Cd$_{4}$AsSe$_{2}$I [C2] by hybrid DFT (HSE06) -> density 5.358 g/cm³, mean distance to the nearest neighbour 2.661 Å
wurtzite AlP [P6$_{3}$mc], -1.5% biaxial strain in the (0001) plane by DFT (PBEsol) (remark: doubtful) -> mean electron mass 0.33 m_e
Mn-Fe compound Mn$_{13}$Fe$_{3}$ [Amm2], +2.4% biaxial strain in the (100) plane by hybrid DFT (HSE06) -> calculated band gap 0.00 eV
yttrium cobalt scandium sulfide (Y$_{3}$CoScS$_{7}$) [P6$_{3}$], on the lattice of Y3CoAlS7 by DFT (PBEsol) -> density of states within about 0.4 eV of the Fermi level 0.213 states/eV per atom, spin polarisation near the Fermi level 49.65 %, largest spin moment on one atom 0.776 μB
C$_{28}$H$_{24}$N$_{2}$O$_{4}$S$_{4}$ [P$\bar{1}$] by HSE06+D3(BJ) (remark: doubtful: the cell isn't fully relaxed) -> calculated band gap 1.92 eV
Ba2InP2 [Cmc21], +0.5% biaxial strain in the (001) plane by DFT (LDA) (remark: doubtful) -> density of states within about 0.2 eV of the Fermi level 0.309 states/eV per atom
orthorhombic UB$_{2}$C by hybrid DFT (HSE06) -> calculated band gap 0.00 eV; vs lab value: UB2C (β, rhombohedral, R-3m): band gap = 0 eV (a metal, no gap)
Co-Ni compound CoNi$_{4}$ [R$\bar{3}$m], +1.2% uniaxial strain along [0001] by EAM (force field) -> volume 11.1 Å³/atom
W-Pt compound WPt$_{7}$ [Fm$\bar{3}$m] by PET-OMat-S (machine-learned potential) -> energy of formation -0.08 eV/atom
W-Co-Cu-Al compound W$_{2}$CoCuAl$_{4}$ [R$\bar{3}$m] by PBEsol+DMFT -> largest lasting moment of a d shell in the paramagnet 0.099 μB, largest instantaneous moment of a d shell 1.348 μB, mass enhancement of the quasiparticles 1.058
Sc-Pt-Cu-Sn compound ScPtCuSn [F$\bar{4}$3m] by hybrid DFT (HSE06) (remark: doubtful: it includes the strain energy of another functional's geometry) -> energy of formation -0.83 eV/atom
Pd-Cu-Sn compound Pd$_{2}$Cu$_{2}$Sn [C2/m], +3% biaxial strain in the (001) plane by DFT (r2SCAN) (remark: doubtful: two programs disagree under PBEsol) -> shortest distance from Pd to its first shell of neighbours 2.676 Å